At the r2SCAN level, orthorhombic RaAu2Cl6 (space group Immm) shows a density of states within about 0.2 eV of the Fermi level of 0.131 states/eV per atom.

According to SevenNet-0 (machine-learned potential), hexagonal LaAuAl (space group P-62m) (remark: without LO-TO splitting) has a highest zone-center phonon of 249 cm-1.

According to HSE06, rhombohedral Cd4Zn3S6Se (space group R3m) (at 2 GPa) has a calculated band gap of 1.79 eV.

According to HSE06, SrBaO4 (space group C2) (on the lattice of SrCaO4) has a calculated band gap of 4.33 eV.

According to MS0, tetragonal Rh3Cu (space group P4/mmm) has a formation energy of 0.04 eV/atom.

At the PBEsol level, MnPt2 (space group Immm) (remark: not the ground state) shows a volume of 14.3 Å³/atom.

According to HSE06, cubic ScRuNiSn (space group F-43m) has a lowest optical phonon at the zone centre (negative if imaginary) of 150.1 cm⁻¹.

According to WC, zinc-blende AlP (-3% (111) biaxial strain) has a volume of 19.7 Å³/atom.

At the r2SCAN+SOC level, Ge4C (space group R3m) shows a volume of 18.4 Å³/atom.

At the PBEsol level, tetragonal K2CdGeSe4 (space group I-4) shows an electron effective mass of 0.26 m_e.

According to SOGGA, tetragonal VRuCu2 (space group P4/mmm) has a volume of 12.1 Å³/atom.

According to rVV10, monoclinic Ge3S5Se (space group Cm) has a lowest optical phonon at the zone centre (negative if imaginary) of 61.08 cm⁻¹.